DFT results

## trigonal BiBr3 in No. 162, tellurium dopant on a bromine site, x_Te = 16.7%
revPBE+D3(BJ) results
net spin moment of the cell: 1 μB
largest spin moment on one atom: 0.486 μB